ordered KNa<sub>0.5</sub>Li<sub>0.5</sub>S<sub>0.5</sub>Se<sub>0.5</sub> (Pmm2, No. 25), +1% (100) biaxial strain
functional: vdW-DF-C09
energy difference ΔE with respect to the unstrained lattice: 0.854 meV atom⁻¹
half-trace of the in-plane stress tensor (compression negative): 0.536 GPa

SrCa<sub>2</sub>SSe<sub>2</sub> (Immm, No. 71), -3.6% equibiaxial strain in (001), other strain components zero
functional: r2SCAN
energy difference ΔE with respect to the unstrained lattice: 29.96 meV atom⁻¹
half-trace of the in-plane stress tensor (compression negative): -5.428 GPa

Hf<sub>2</sub>CN<sub>4</sub> (P-3m1, No. 164), uniaxial strain ε = -2% along [0001]
functional: r2SCAN
energy difference ΔE with respect to the unstrained lattice: 4.561 meV atom⁻¹
uniaxial stress (+ tensile, − compressive): -5.766 GPa

tetragonal strontium hafnium oxide (I4/mcm, No. 140), -0.75% (110) biaxial strain
functional: r2SCAN
energy difference ΔE with respect to the unstrained lattice: 1.955 meV atom⁻¹
half-trace of the in-plane stress tensor (compression negative): -3.095 GPa

In<sub>4</sub>Al<sub>2</sub>P<sub>3</sub>Sb<sub>3</sub> (P3m1, No. 156), uniaxial strain ε = +0.8% along [11-20]
functional: MACE-MPA-0 (machine-learned potential)
energy difference ΔE with respect to the unstrained lattice: 0.357 meV atom⁻¹
uniaxial stress (+ tensile, − compressive): 0.492 GPa

CuZn<sub>3</sub>Te<sub>4</sub> (P-43m, No. 215), +2% equibiaxial strain in (110), other strain components zero
functional: HSE06
energy difference ΔE with respect to the unstrained lattice: 7.312 meV atom⁻¹
half-trace of the in-plane stress tensor (compression negative): 1.958 GPa

2H-tungsten(IV) selenide, shear strain of +3.6% between the [11-20] and [1-100] directions
functional: rVV10
energy difference ΔE with respect to the unstrained lattice: 5.927 meV atom⁻¹
τ: 2.448 GPa

ordered Ga<sub>0.5</sub>Al<sub>1.5</sub>PBi (R3m, No. 160), -1.5% (0001) biaxial strain
functional: SG4
energy difference ΔE with respect to the unstrained lattice: 4.513 meV atom⁻¹
half-trace of the in-plane stress tensor (compression negative): -1.896 GPa